Formula	Symmetry	Method	Volume [Å³/atom]
In4Bi	P-3m1	PBEsol	26.7